According to DFT-r2SCAN, NbReS2Se2 [P-6m2] has a density of states N(E) averaged over approximately EF ± 0.2 eV of 0.696 states/eV per atom. According to r2SCAN+rVV10, BaCaVO₄ [I4mm, no. 107] has a density of states N(E) averaged over approximately EF ± 0.2 eV of 0.331 states/eV per atom, a spin polarization ratio near the Fermi energy of 91.74 % and a maximum local spin moment of 0.956 Bohr magnetons.